Simulation summary

An O atom (of a hydroxyl; neighbours Zn at 2.05 Å (which has 5 O), In at 2.22 Å (6 O), In at 2.25 Å (6 O); H at 0.967 Å; 0.97 Å from the defect) at interstitial H (charge +1; as a hydroxyl; nearest metals Zn at 2.6 Å, In at 2.7 Å, In at 2.8 Å, Ga at 3.2 Å and Ga at 3.2 Å) in amorphous InGaZnO4 of low density (5.53 g/cm³) was studied in LAK on r2SCAN geometries (remark: such values missed their lab check; a learned potential made the glass; includes a lasting rearrangement of the glass), where its ¹⁷O quadrupole coupling C_Q (eQV_zz/h) equals -6.82 MHz and its η$_{Q}$ equals 0.21.